rev-vdW-DF2 run on Ga(C4H10O)Cl3(s) (C4H10O = CCOCC in SMILES notation), molecular crystal, space group P21/c, 4 formula units per primitive cell, hypothetical packing copied from the Al analogue finished: mean Ga-Cl bond length = 2.167 Å, mean Ga-O bond length = 1.962 Å, shortest intermolecular Cl-Cl contact = 3.38 Å, shortest intermolecular Cl-H contact = 2.79 Å, shortest intermolecular H-H contact = 2.30 Å, shortest intermolecular Ga-C contact = 4.03 Å
rev-vdW-DF2 run on solid Ga(C3H9OP)Cl3 (C3H9OP has SMILES CP(C)(C)=O), molecular crystal, space group Cc, 2 formula units per primitive cell finished: mean Ga-Cl bond length = 2.188 Å, mean Ga-O bond length = 1.862 Å, shortest intermolecular Cl-H contact = 2.69 Å, shortest intermolecular Cl-C contact = 3.60 Å, shortest intermolecular Cl-O contact = 3.40 Å, shortest intermolecular Ga-Cl contact = 4.24 Å
rev-vdW-DF2 run on solid Ga(PMe3)Cl3, molecular crystal, space group P21/m, 2 formula units per primitive cell, hypothetical packing copied from the Al analogue finished: mean Ga-Cl bond length = 2.206 Å, mean Ga-P bond length = 2.363 Å, shortest intermolecular Cl-H contact = 2.63 Å, shortest intermolecular Cl-C contact = 3.63 Å, shortest intermolecular H-H contact = 2.70 Å, shortest intermolecular Ga-Cl contact = 4.14 Å
rev-vdW-DF2 run on solid Ga2(mmp)2Cl4, molecular crystal, space group P21/c, 2 formula units per primitive cell finished: mean Ga-Cl bond length = 2.190 Å, mean Ga-O bond length = 2.037 Å, shortest intermolecular Cl-H contact = 2.76 Å, shortest intermolecular H-H contact = 2.23 Å, shortest intermolecular C-H contact = 2.85 Å
rev-vdW-DF2 run on Ga(NH3)Cl3 in the solid state, molecular crystal, space group Pbca, 8 formula units per primitive cell, hypothetical packing copied from the Al analogue finished: mean Ga-Cl bond length = 2.183 Å, mean Ga-N bond length = 1.990 Å, shortest intermolecular Cl-H contact = 2.43 Å, shortest intermolecular Cl-N contact = 3.34 Å, shortest intermolecular Cl-Cl contact = 3.55 Å, shortest intermolecular Ga-Cl contact = 4.24 Å